Ta2S, P substituting for S in a sheet, 1 in 8 by HSE06 (remark: doubtful) → electron work function 3.96 eV
(100) Al2Nb3 surface in P4/mbm, 10.4 Å film by AM05 → electron work function 3.79 eV